| crystal | symmetry | case | theory | average DOS within approximately ±0.2 eV of the Fermi level [states/eV per atom] |
|---|---|---|---|---|
| (010) La₂YRhPd₂Sn₃ surface | Amm2 | 13.1 Å film | DFT (PBEsol) | 0.603 |